{"formula": "interstitial-type In defect near the boundary of non-crystalline HfO2 on non-crystalline In3GaZn2O8", "case": "1.0 Å into the amorphous HfO2 from interface 1, bonded to 4 O at charge +3, bonded to 1 In + 3 O at charge +1", "xc": "HSE", "remark": "one site in one model; a metastable level; includes a wider rearrangement of the stack; not converged with the cell's size; this method missed its lab check; includes rebonding", "charge transition level above the a-In3GaZn2O8 VBM for +2 → +3, at the fixed geometry of the initial charge state [eV]": 0.21, "Franck-Condon relaxation energy in charge state +3 after the vertical transition from +2 [eV]": 1.92, "mass-weighted distortion ΔQ (+3/+2) [amu^½ Å]": 14.3}